First-principles data

Si3H8 adsorbed on Si-terminated PtSi(011) (axes b < a < c) precovered with 15.8 Si per nm², 1.58 nm² cell / rev-vdW-DF2 (remark: the search may have missed a lower arrangement of the layer) / r_max(Si–H), adsorbate-internal bonds: 1.50 Å / intra-adsorbate Si–Si bond length: 2.35 Å
SiH3N(CH3)2* on TaSi2(10-12) (Si-terminated) with 7.9 Cl per nm² pre-adsorbed, 1.53 nm² cell / rev-vdW-DF2 (remark: the surface itself rearranges; the layer rearranges into a higher form than its reference, and a lower one may exist; an adsorbed state may be short-lived; it may split as it lands; the layer has a lower arrangement that the search missed; may include a further rebuilding of the surface) / r_max(Si–H), adsorbate-internal bonds: 1.82 Å